Simulation summary

ordered W$_{0.75}$Mo$_{0.25}$S$_{0.5}$Se$_{1.5}$ in P3m1, bromine substituting for sulfur (next to 3 Mo), 16.7% Br doping
functional: r2SCAN+D3(BJ)
lattice constant a: 3.272 Å
lattice constant c: 25.89 Å
mean distance from the doped site to its 3 nearest neighbours: 2.652 Å
change in volume per atom: 0.843 %

Nb1 Pd2 Si2 W1 in P2$_1$/m
functional: r²SCAN
lattice constant a: 6.447 Å
lattice constant b: 3.678 Å
lattice constant c: 7.456 Å